At the r2SCAN meta-GGA level, an In atom (bonded to 5 O; 2.93 Å from the defect) at interstitial H (charge -1; as a hydroxyl; nearest metals Zn at 2.6 Å, In at 2.9 Å, In at 2.9 Å, Ga at 3.0 Å and In at 3.1 Å) in non-crystalline In–Ga–Zn oxide with [In]:[Ga]:[Zn] = 3:1:1 (remark: not checked against measurements; a learned potential made the glass; it may ionize in a larger cell; metals trap two of the electrons, and in HSE06 such forms are almost never as stable as charge +1; without the cell's charged background, about 0.2 eV higher per unit of positive charge; with the core hole its sign may differ) shows an In 1s binding energy shift without final-state effects, relative to the In average in the defect-free film of -0.03 eV and an initial-state ΔBE(In 1s) vs. the same atom without the defect of -0.19 eV.
At the r2SCAN meta-GGA level, an In atom (with a share of the trapped electrons; neighbours O at 2.20, 2.27, 2.37 and 2.40 Å; nearest metal Ga at 3.19 Å; 1.95 Å from the defect) at an O vacancy (charge 0; the missing O was bonded to 2 In and 2 Ga; nearest metals In at 2.0 Å, Ga at 2.0 Å, Ga at 2.4 Å, In at 2.9 Å and In at 3.4 Å) in amorphous In-Ga oxide (In:Ga = 1:1) (remark: not checked against measurements; a learned potential made the glass; with the core hole its sign may differ) shows an In 1s binding energy shift without final-state effects, relative to the In average in the defect-free film of 0.37 eV and an initial-state ΔBE(In 1s) vs. the same atom without the defect of 0.01 eV.
According to r2SCAN meta-GGA, an In atom (bonded to 5 O; 2.76 Å from the defect) at interstitial H (charge -1; as H on metal; nearest metals In at 1.8 Å, In at 2.1 Å, In at 2.8 Å, In at 2.9 Å and In at 3.5 Å) in non-crystalline In-Ga oxide of metal composition In:Ga = 3:1 (remark: not checked against measurements; a learned potential made the glass; usually not the lowest form at this charge; without the cell's charged background, about 0.2 eV higher per unit of positive charge; with the core hole its sign may differ) has an In 1s binding energy shift without final-state effects, relative to the In average in the defect-free film of 0.32 eV and an initial-state ΔBE(In 1s) vs. the same atom without the defect of 0.05 eV.
At the r2SCAN meta-GGA level, an In atom (with a share of the trapped electrons; neighbours O at 2.07, 2.12 and 2.22 Å; nearest metal In at 2.86 Å; 3.28 Å from the defect) at interstitial H (charge -1; as a hydroxyl; nearest metals In at 2.6 Å, In at 2.6 Å, In at 2.8 Å, In at 2.9 Å and In at 3.3 Å) in non-crystalline In-Ga oxide of metal composition In:Ga = 2:1 (remark: not checked against measurements; a learned potential made the glass; metals trap two of the electrons, and in HSE06 such forms are almost never as stable as charge +1; without the cell's charged background, about 0.2 eV higher per unit of positive charge; with the core hole its sign may differ) shows an In 1s binding energy shift without final-state effects, relative to the In average in the defect-free film of 0.06 eV and an initial-state ΔBE(In 1s) vs. the same atom without the defect of -0.02 eV.
According to r2SCAN meta-GGA, an In atom (bonded to 5 O; 2.54 Å from the defect) at interstitial H (charge +1; as a hydroxyl; nearest metals In at 2.5 Å, In at 2.6 Å, Zn at 2.7 Å, In at 2.8 Å and Zn at 2.9 Å) in amorphous In-Zn oxide (In:Zn = 2:1) (remark: not checked against measurements; a learned potential made the glass; without the cell's charged background, about 0.2 eV higher per unit of positive charge; with the core hole its sign may differ) has an In 1s binding energy shift without final-state effects, relative to the In average in the defect-free film of 0.15 eV and an initial-state ΔBE(In 1s) vs. the same atom without the defect of -0.05 eV.
According to r2SCAN meta-GGA, an In atom (bonded to 6 O; 3.99 Å from the defect) at interstitial H (charge +1; as a hydroxyl; nearest metals Ga at 2.2 Å, Ga at 2.4 Å, Ga at 2.7 Å, Ga at 2.7 Å and Ga at 2.8 Å) in amorphous In-Ga oxide (In:Ga = 1:2) (remark: not checked against measurements; a learned potential made the glass; includes a lasting rearrangement of the glass; without the cell's charged background, about 0.2 eV higher per unit of positive charge; with the core hole its sign may differ) has an In 1s binding energy shift without final-state effects, relative to the In average in the defect-free film of 0.20 eV and an initial-state ΔBE(In 1s) vs. the same atom without the defect of -0.02 eV.
At the r2SCAN meta-GGA level, an In atom (bonded to 5 O and 1 H; to 6 O without the defect; 2.40 Å from the defect) at interstitial H (charge -1; as H on metal; nearest metals In at 1.8 Å, In at 2.3 Å, In at 2.4 Å, In at 3.6 Å and In at 3.7 Å) in amorphous In-Zn oxide (In:Zn = 5:1) (remark: not checked against measurements; a learned potential made the glass; usually not the lowest form at this charge; includes a lasting rearrangement of the glass; without the cell's charged background, about 0.2 eV higher per unit of positive charge; with the core hole its sign may differ) shows an In 1s binding energy shift without final-state effects, relative to the In average in the defect-free film of 0.29 eV and an initial-state ΔBE(In 1s) vs. the same atom without the defect of 0.53 eV.
At the r2SCAN meta-GGA level, an In atom (bonded to 6 O; 3.04 Å from the defect) at interstitial H (charge +1; as a hydroxyl; nearest metals Zn at 2.4 Å, Zn at 2.5 Å, Zn at 2.5 Å, In at 2.6 Å and In at 3.0 Å) in amorphous In-Ga-Zn oxide (In:Ga:Zn = 2:1:2) (remark: not checked against measurements; a learned potential made the glass; includes a lasting rearrangement of the glass; without the cell's charged background, about 0.2 eV higher per unit of positive charge; with the core hole its sign may differ) shows an In 1s binding energy shift without final-state effects, relative to the In average in the defect-free film of -0.19 eV and an initial-state ΔBE(In 1s) vs. the same atom without the defect of 0.36 eV.
At the r2SCAN meta-GGA level, an In atom (with a share of the trapped electrons; neighbours O at 2.14, 2.17, 2.19, 2.21 and 2.32 Å; nearest metal In at 3.00 Å; 2.94 Å from the defect) at interstitial H (charge -1; as a hydroxyl; nearest metals In at 2.3 Å, In at 2.6 Å, In at 2.7 Å, In at 2.9 Å and In at 3.0 Å) in amorphous In2O3 (a-In2O3) (remark: not checked against measurements; a learned potential made the glass; metals trap two of the electrons, and in HSE06 such forms are almost never as stable as charge +1; includes a lasting rearrangement of the glass; without the cell's charged background, about 0.2 eV higher per unit of positive charge; with the core hole its sign may differ) shows an In 1s binding energy shift without final-state effects, relative to the In average in the defect-free film of 0.49 eV and an initial-state ΔBE(In 1s) vs. the same atom without the defect of 0.42 eV.
According to r2SCAN meta-GGA, an In atom (with a share of the trapped electrons; neighbours O at 2.21, 2.29, 2.35, 2.39 and 2.44 Å; nearest metal In at 3.02 Å; 3.25 Å from the defect) at an O vacancy holding one H (charge -1; as H on metal; the missing O was bonded to 2 In, 1 Ga and 1 Zn; nearest metals Zn at 1.8 Å, Ga at 2.0 Å, In at 2.2 Å, In at 2.6 Å and In at 3.3 Å) in amorphous In-Ga-Zn oxide (In:Ga:Zn = 3:2:1) (remark: not checked against measurements; a learned potential made the glass; it may ionize in a larger cell; metals trap two of the electrons, and in HSE06 such forms are almost never as stable as charge +1; includes a lasting rearrangement of the glass; without the cell's charged background, about 0.2 eV higher per unit of positive charge; with the core hole its sign may differ) has an In 1s binding energy shift without final-state effects, relative to the In average in the defect-free film of 0.54 eV and an initial-state ΔBE(In 1s) vs. the same atom without the defect of -0.06 eV.
According to r2SCAN meta-GGA, an In atom (bonded to 6 O; 2.76 Å from the defect) at an O vacancy holding two H (charge +2; as one H on metal and a hydroxyl; the missing O was bonded to 3 In; nearest metals In at 2.1 Å, In at 2.1 Å, In at 2.2 Å, In at 3.0 Å and In at 3.5 Å) in non-crystalline In–Ga–Zn oxide with [In]:[Ga]:[Zn] = 4:1:1 (remark: not checked against measurements; a learned potential made the glass; the structure isn't a minimum in HSE06; without the cell's charged background, about 0.2 eV higher per unit of positive charge; with the core hole its sign may differ) has an In 1s binding energy shift without final-state effects, relative to the In average in the defect-free film of 0.75 eV and an initial-state ΔBE(In 1s) vs. the same atom without the defect of 0.07 eV.